crystal & symmetry & case & method & shortest Ca–N bond length, q = +1 [angstrom] & off-center distance of the Ca dopant, charge state +1 [angstrom] & shortest Ca–N bond length, q = 0 [angstrom] & off-center distance of the Ca dopant, charge state 0 [angstrom] & shortest Ca–N bond length, q = -1 [angstrom] & off-center distance of the Ca dopant, charge state -1 [angstrom] \\
\hline
monoclinic ordered Sc0.125Al0.875N & #8 & Ca_Al, alloy with ordered site occupancy, 2a crystallographic site with 4 adjacent nitrogen atoms, 1.91 Å away on average & hybrid DFT (HSE06) & 2.16 & 0.11 & 2.17 & 0.10 & 2.19 & 0.02 \\